## YAlCO (R-3m), ε_[11-20] = -0.8%, uniaxial
GGA-PBEsol results
remark: doubtful
mean electron mass: 0.37 m_e